Task: estimate the r2SCAN ΔSCF on r2SCAN+rVV10 geometries result for a surface Mg atom (bonded to 5 O, and to F of the adsorbate; level with the adsorbate-free surface's top heavy atom; one of 4 alike) beside intact adsorbed SiF4 on bare MgO (100) substrate (coverage 0.71 per nm²) (remark: its lab check passed, but had no case like this; its calibration, in a metal, may not carry over).
Answer: magnesium 2p3/2 ionisation energy referred to the adsorbate-free surface's vacuum level after calibration against a single measured line 54.10 eV